Calculated properties

Task: estimate the mBEEF result for a (100)-oriented surface of tetragonal KLi<sub>2</sub>SbSe<sub>4</sub> (I-42m) (3.5 Å slab).
Answer: theoretical electronic band gap 2.31 eV

Q: What does HSE give for a (010)-oriented surface of monoclinic Au<sub>4</sub>Cu<sub>2</sub>Zn<sub>3</sub> (C2/m) (3.8 Å slab)?
A: The theoretical electronic band gap is 0.00 eV.

Q: What does GGA-PBEsol give for the (11-20) surface of LaSnSbO6 (P312) (10.7 Å film)?
A: The electron affinity (EA) is 4.56 eV.

Q: What does GGA-PBEsol give for a (100)-oriented surface of orthorhombic ScGe<sub>2</sub> (Cmcm) (3.9 Å slab)?
A: The average nearest-neighbor distance is 2.589 Å, the vertical distance between the film's topmost and bottommost nuclei is 2.284 Å and the minimum nearest-neighbour distance is 2.524 Å.